* gas-phase reaction NbI3 → NbI2 + I: rev-vdW-DF2//PBE0-D3(BJ) (remark: not checked against measurements) reaction enthalpy Δ$_r$H at T = 298 K 302.1 kJ mol⁻¹